DFT results

G0W0 from r²SCAN (with r²SCAN's spin-orbit coupling added) gives CsSiBr3 (R3m) a calculated lowest direct energy gap at the G0W0 level including spin–orbit interaction of 2.15 eV and a smallest vertical gap minus band gap by single-shot GW including spin-orbit effects of 0.00 eV. r²SCAN+rVV10 gives SnCl2F2 (tin(IV) dichloride difluoride) (Cmce, No. 64) a total magnetic moment per atom of 0.00 μB/atom. DFT-r2SCAN gives SrZnOS (strontium zinc oxysulfide) (P63mc, No. 186) an ion-clamped dielectric constant (r²SCAN) of 4.39. DFT-r2SCAN predicts that ZrIrSi (zirconium iridium silicide) (Pnma, No. 62) has a density of 10.75 g cm⁻³, a decomposition energy (negative if stable) of -117 meV per atom, an energy of cohesion of 7.03 eV per atom and a density of states at the Fermi energy of 0.56 per eV per atom. DFT-r2SCAN gives TaReSi (tantalum rhenium silicide) (P-62m, No. 189) a density of 14.84 g cm⁻³, a decomposition energy (negative if stable) of 22 meV per atom, an energy of cohesion of 7.25 eV per atom and a density of states at the Fermi energy of 0.73 per eV per atom. DFT-HSE06 gives ScIn3Cl6 (scandium indium chloride) (P21/c, No. 14) a calculated band gap of 3.25 eV. DFT-r2SCAN gives TcAlSi (technetium aluminum silicide) (I4mm, No. 107) a total magnetic moment per atom of 0.00 μB/atom. DFT-PBEsol gives intermetallic CaLuRh4 (F-43m, No. 216) an E_f of -0.56 eV per atom. PBEsol, at 300 K with vibrations gives NdRe4Si2 (Cmmm) an atomic volume at 300 K with phonon contributions (PBEsol) of 16.81 Å³/atom. DFT-r2SCAN predicts that K2PtSe2 (potassium platinum selenide) (Immm, No. 71) has an optical permittivity ε_opt of 5.56. DFT-HSE06 predicts that AgInGeSe4 (I-4, No. 82) has a calculated E_g^dir of 2.01 eV. DFT-r2SCAN predicts that PbSO4 (lead sulphate) (I41/a, No. 88) has an atomic volume of 13.2 Å³/atom. r²SCAN+rVV10 predicts that Rb2NiCl6 (rubidium nickel chloride) (I4/mmm, No. 139) has a total magnetic moment per atom of 0.00 μB/atom. a learned potential, quasi-harmonic to first order, on a structure that the potential relaxed and DFT didn't predicts that Ba2La2Sb3 (barium lanthanum antimonide) (I213, No. 199) has an α_c (300 K, MLIP) of 12.5 ppm/K. r²SCAN+rVV10 gives SbSeCl (Pnma, No. 62) a density of 4.78 g cm⁻³ and an energy of cohesion of 2.93 eV per atom. DFT-r2SCAN predicts that K2AgAsCl6 (Fm-3m, No. 225) has a largest principal effective mass of holes of 0.432 m₀, a separation ΔE between the top valence band and the next lower band at the hole band edge of 1.12 eV, a highest conduction- or valence-band effective mass m* in any direction of 0.43 m₀ and a maximum DOS mass m_d* of the two carrier types of 1.16 m₀.